Calculated properties

Task: estimate the a mean-field microkinetic model on RPBE//rev-vdW-DF2 (worse than guessing on published processes) result for thermal ALD of CoSi2 on Si-terminated CoSi2(111) from CoCp(CO)2, then SiH2I2 (doses: 10 Pa for 2 s then 100 Pa for 10 s, with 5 s purges) (remark: this model missed its lab check; growth from the precursor alone may be false; the model has no sink for the precursor's carbon, so any that stays limits growth; some by-products' volatility is assumed; no growth of CoSi2; that may be false, as this functional puts deposition too far uphill).
Answer: net growth per cycle (GPC) of Co at 400 °C 0.00 atoms/nm² and net growth per cycle (GPC) of Si at 400 °C 0.00 atoms/nm²

Task: estimate the a mean-field microkinetic model on RPBE//rev-vdW-DF2 (worse than guessing on published processes) result for the thermal ALD process for CoSi with Co(CH2CHCH2)(CO)3 as the first precursor and SiH3CH3 as the second reactant on Co- and Si-co-terminated CoSi(100) (doses: 10 Pa for 2 s then 100 Pa for 10 s, with 5 s purges) (remark: this model missed its lab check; growth from the precursor alone may be false; the model has no sink for the precursor's carbon, so any that stays limits growth; unlimited, CVD-like growth from an endless supply of gas, off the film's composition).
Answer: net growth per cycle (GPC) of Co at 300 °C 0.29 atoms/nm² and net growth per cycle (GPC) of Si at 300 °C 0.58 atoms/nm²